{"formula": "clean monoclinic HfO2(-111) slab", "case": "surface O atom (bonded to 2 Hf, and to Si of the adsorbate; 0.1 Å above the adsorbate-free surface's top heavy atom) beside the adsorbed product of the step SiH2(NEt2)2 → SiH2(NEt2)* + NEt2*, coverage 0.76 × 10¹⁴ cm⁻²", "xc": "r2SCAN+rVV10", "remark": "the product may have lower forms", "shortest O–Hf bond length [Å]": 2.12, "longest O–Hf bond [Å]": 2.26, "O–Si bond length to the adsorbate [Å]": 1.62}
{"formula": "clean (001) face of TiSi2 in the C54 structure", "case": "surface Si atom (bonded to 2 Si and 4 Ti, and to Si of the adsorbate; 0.1 Å above the adsorbate-free surface's top heavy atom) beside intact adsorbed Si(OEt)4, coverage 0.64 × 10¹⁴ cm⁻²", "xc": "PBEsol ΔSCF on r2SCAN+rVV10 geometries", "remark": "its lab check passed, but had no case like this; the thin slab distorts; the surface is metastable, as it has a lower form", "Si 2p3/2 BE (vs. EF, one-point calibration to experiment) [eV]": 99.26, "Si 2p3/2 BE shift from the substrate signal [eV]": 0.10}
{"formula": "amorphous In-Ga oxide (In:Ga = 1:2)", "case": "O atom (neighbours Ga at 1.89 Å (which has 5 O), In at 2.06 Å (5 O), In at 2.13 Å (5 O)), defect-free, quenched sample 5, 1 eV broadening, energy scale calibrated to ZnO's measured peak", "xc": "r2SCAN with a full core hole", "remark": "not checked against measurements; a learned potential made the glass", "O K-edge XAS peak cross-section (1st of 3 peaks) [Mb]": 0.92, "σ_peak (O K-edge, 2nd of 3 peaks) [Mb]": 1.08, "σ_peak (O K-edge XAS, peak 3 of 3) [Mb]": 0.71}
{"formula": "product complex (PC) for the ligand exchange Ir(CH3)3F3(g) + Al(CH3)3(g) → Ir(CH3)4F2(g) + Al(CH3)2F(g)", "case": "spin doublet", "xc": "PW6B95-D3(BJ)//ωB97X-D3(BJ)", "remark": "not checked against measurements; strong spin-orbit coupling is left out", "ΔH_298 with respect to the isolated reactants [kJ mol⁻¹]": -307.1}
{"formula": "bare GaN(10-10)", "case": "Cl atom (in Cl3Si; bonded to Si, and to Ga of the surface) of reacted SiCl4 (split into Cl3Si (on Ga and N) and Cl (on Ga)), coverage 1.01 per nm²", "xc": "HSE06 ΔSCF on r2SCAN+rVV10 geometries", "remark": "its lab check passed, but had no case like this; other products may be lower", "Cl 2p3/2 core ionization energy (relative to the vacuum level of the surface with no adsorbate, calibrated using one experimental peak) [eV]": 205.40}
{"formula": "bilayer of a-ZrO2 on top of a-SiO2", "case": "O atom (bonded to 3 Zr at 2.00 to 2.24 Å; 3.5 Å from the defect's centre; 4.4 Å into the amorphous ZrO2 from the interface) at interstitial H (charge -1; 3.1 Å into the amorphous ZrO2 from the interface) in a stack", "xc": "PBEsol ΔSCF on HSE06 geometries", "remark": "atoms' shifts narrowly missed their lab check; one small model of the interface", "O 1s XPS peak shift toward higher binding energy from the average position inside the amorphous ZrO2 before the defect is introduced [eV]": -0.52, "O 1s initial-state shift with respect to the average binding energy in the interior of the amorphous ZrO2 without the defect [eV]": -0.49, "O 1s CLS, screening part (ref. mean line inside defect-free a-ZrO2) [eV]": -0.03}
{"formula": "amorphous In-Ga-Zn oxide (In:Ga:Zn = 4:1:1)", "case": "O atom (bonded to 1 In, 1 Ga and 2 Zn; 2.77 Å from the defect) at an O vacancy with one H 2.6 Å away (charge -1; as H on metal; the missing O was bonded to 3 In and 1 Zn; the metals nearest to the vacant site are Ga at 1.7 Å, In at 1.7 Å, In at 2.5 Å, In at 2.9 Å and Zn at 3.2 Å)", "xc": "r2SCAN", "remark": "such values missed their lab check; a learned potential made the glass; metals trap two of the electrons, and in HSE06 such forms are almost never as stable as charge +1", "nuclear quadrupole coupling constant C_Q of ¹⁷O [MHz]": -2.37, "EFG asymmetry parameter η": 0.50}
{"formula": "clean 2×1-reconstructed Si0.25Ge0.75(001) surface", "case": "band of the wag of PH2 bonded to Si (one mode per cell) at the reacting site after the step PH3(g) → PH2* + H* (at the two atoms of one dimer (bare Si and bare Si)), slab model with a cell area of 2.5 nm²", "xc": "rev-vdW-DF2", "remark": "the product may have lower forms", "band position (harmonic approximation) [cm^-1]": 620}
{"formula": "CH3CH(CH3)OH* → CH3CH(CH3)O* + H* on Mo(110) already carrying 1.8 × 10¹⁴ CH2CHCHCH2/cm²", "case": "periodic surface cell of 1.12 square nanometres", "xc": "RPBE//rev-vdW-DF2", "remark": "the layer has a lower arrangement that the search missed", "transition-state energy relative to that on the clean surface, both referenced to the gas phase [eV]": 0.30}
{"formula": "α-alumina", "case": "pair made of substitutional germanium on the aluminum site and substitutional fluorine on the oxygen site, charge +1, spin 1/2, about C1 symmetry, nucleus: Al with 6 O at 1.86 to 1.97 Å, 3.55 Å from the atom with the most spin", "xc": "HSE06", "remark": "this charge is never the stable one", "²⁷Al quadrupolar coupling constant [MHz]": 2.08, "EFG asymmetry parameter η": 0.60, "N↑ − N↓ in the atom's Voronoi cell [electrons]": 0.003, "net s-electron spin within the atom's projector augmented-wave sphere [electrons]": 0.001, "site-projected net spin of p character (PAW sphere) [electrons]": 0.001, "integrated d spin density inside the atomic PAW sphere [electrons]": 0.001}
{"formula": "an extra C atom in amorphous TaN", "case": "in one cell, at the most stable site, with nearby atoms Ta 2.09, Ta 2.16, Ta 2.20, Ta 2.22, Ta 2.31, Ta 2.40 Å away", "xc": "r2SCAN", "remark": "a most stable site has a host atom moved to another place, and a lower one may have been missed; a learned potential made the glass", "Bader charge QB of carbon [e]": -1.90, "approximate volume change per added C atom [Å³]": 5.0, "largest displacement of any host atom (here N) [Å]": 2.95}
{"formula": "antiferrodistortive strontium titanate", "case": "substitutional aluminum on the titanium site, net spin moment: 1 μB for charge 0, 0 μB for charge -1", "xc": "DD-r2SCAN + one-dimensional multiphonon theory with HSE06 coupling", "remark": "one charge is never the lowest (negative U); depends on the cell's size; may include a distortion of the host itself; from an extrapolated curve; other routes probably dominate; such values missed their lab check badly, and real capture can be far faster", "direct NMP hole capture cross section, 300 K, charge state -1 [cm²]": 1.2e-14}